Calculated properties

formula; space group; system; functional; remark; result
orthorhombic Sc2YGdO6; Pmn21; -; SevenNet-l3i5+D3(BJ) (machine-learned potential); -; bulk modulus 165 GPa
A15 IrNb3; -; antimony-on-iridium substitution, 12.5% Sb doping; HISS; -; density of states within about 0.4 eV of the Fermi level 0.502 states/eV per atom
MgCd2Zn5O8; Pm; neutral Zn vacancy (site 3 of 5), 32-atom cell; AK13; doubtful: the moment doesn't fit the electron count, so bands are partly filled on this k-mesh; "calculated widest gap near the Fermi level 1.484 eV; calculated gap between filled and empty levels 0.000 eV"
BaSrMgGa2As4; Cm; -; OFR2; -; density of states within about 0.4 eV of the Fermi level 0.139 states/eV per atom
orthorhombic CrSbS3 (chromium antimony trisulfide); Pnma; (001) facet, thickness t = 6.3 Å; HSE06; -; largest spin moment on one atom 2.997 μB
monoclinic Be2MgS3; Cc; selenium-on-sulfur substitution (next to 2 Be), 1-in-18 replacement; DD-r2SCANH; -; "calculated widest gap near the Fermi level 4.685 eV; calculated gap between filled and empty levels 4.685 eV"
orthorhombic ordered Sn0.5Si2Ge1.5C; Imm2; -; r2SCAN; doubtful; density of states within about 0.2 eV of the Fermi level 0.114 states/eV per atom
orthorhombic AgZnSr8; Cmmm; -; r2SCAN+rVV10; -; volume 43.9 Å³ per atom
monoclinic Mo3Zr2Ge4(010) surface; P21/c; thickness t = 10.2 Å; r2SCAN; -; work function 3.73 eV
tetragonal Al3AgAu4Ca2; P-4m2; neutral oxygen interstitial defect, supercell of 30 atoms; r2SCAN; -; density of states within about 0.4 eV of the Fermi level 0.378 states/eV per atom
orthorhombic AgCuCo6; Pmm2; -; HSE06; doubtful: the cell isn't fully relaxed; calculated band gap 0.00 eV
monoclinic ordered InP0.5As0.25Sb0.25; Pm; neutral antimony on the indium site (site 7 of 8), supercell size: 32 atoms, reference: pure elements; PBEsol; -; defect formation energy 1.68 eV
hexagonal WTaCN; P-6m2; -; PBEsol; -; lowest optical phonon at the zone centre (negative if imaginary) 105.9 cm⁻¹
tetragonal Ni2PtFe(100) surface; I-4m2; thickness t = 5.4 Å; r2SCAN; -; calculated band gap 0.00 eV
PtTeCl2; -; neutral tellurium vacancy in a sheet, supercell of 32 atoms; SOGGA; -; "calculated widest gap near the Fermi level 1.557 eV; calculated gap between filled and empty levels 1.557 eV"
monoclinic CrLiBr4; P2/m; 2D sheet, 2L; rVV10; -; net moment 0.50 μB per atom
monoclinic ordered CdS0.25Se0.75(010) surface; C2/m; thickness t = 9.8 Å; MS0; -; work function 5.03 eV
orthorhombic WTaN2(110) surface; Cmc21; thickness t = 12.2 Å; r2SCAN; -; "mean distance to the nearest neighbour 2.125 Å; distance between the film's outermost nuclei 11.01 Å; shortest distance between two atoms 2.017 Å"
tetragonal PbO (plumbous oxide); I4/m; bismuth-on-lead substitution, 1-in-12 replacement; r2SCAN+rVV10; -; substitution energy 0.98 eV
orthorhombic Ti5NbSi6; Immm; neutral titanium vacancy (site 2 of 3), supercell size: 24 atoms, reference: pure elements; PET-MAD-S 1.6 (machine-learned potential); -; defect formation energy 1.73 eV
rhombohedral VTiSc2O6; R3; neutral vanadium vacancy, supercell of 40 atoms; AM05; not the ground state; "net spin moment of the cell 7 μB; largest spin moment on one atom 1.878 μB"
Pd2Ni; P-1; -; EAM (force field); -; volume 13.8 Å³ per atom
monoclinic ThBaK2S4; P2/m; lanthanum-on-thorium substitution, 1-in-4 replacement; r2SCAN+rVV10; -; "calculated widest gap near the Fermi level 2.838 eV; calculated gap between filled and empty levels 0.000 eV"
cubic AlCo2Ta(110) surface; Fm-3m; thickness t = 4.2 Å; HISS; -; net moment 0.50 μB per atom